Calculated properties

GGA-PBEsol run on rhombohedral Bi₂CdO₆Pb (R3, rhombohedral), S_O (site 1 of 2), 1 out of 24 finished: calculated widest gap near the Fermi level = 1.451 eV, calculated gap between filled and empty levels = 1.451 eV
GGA-PBEsol run on tetragonal Ge₂Hf₂Ti (P4/mbm, tetragonal), neutral Nᵢ, calculated in a cell of 30 atoms finished: density of states within about 0.4 eV of the Fermi level = 0.616 states/eV per atom
r2SCAN meta-GGA run on tetragonal CoSn₂ (cobalt distannide) (I4/mcm, tetragonal), Cr_Co, 1 out of 8 (remark: doubtful: the cells may be in different spin or electronic states, so their differences needn't come from the stated change) finished: density of states within about 0.4 eV of the Fermi level = 0.462 states/eV per atom
PBEsol+D3(BJ) run on (100)-oriented monoclinic AgBr₄ClPb₂ surface (C2/m, monoclinic), film thickness 11.9 Å finished: electron affinity = 4.46 eV
r2SCAN meta-GGA run on Mg2AgGa8 (P4/mmm) finished: density of states within about 0.4 eV of the Fermi level = 0.338 states/eV per atom
PET-OMAD-S (machine-learned potential) run on (101̄0)-oriented hexagonal Au₂CuMg₃Y₃ surface (P6̄2m, hexagonal), film thickness 13.0 Å finished: surface energy = 1.17 J/m²
GGA-PBEsol run on ellisite (Tl3AsS3) (R3m) finished: energy of formation = -0.29 eV per atom
HSE06 hybrid DFT run on (010)-oriented monoclinic CrMnO₆Y₂ surface (P2₁/c, monoclinic), film thickness 11.3 Å (remark: not the ground state) finished: largest spin moment on one atom = 3.434 μB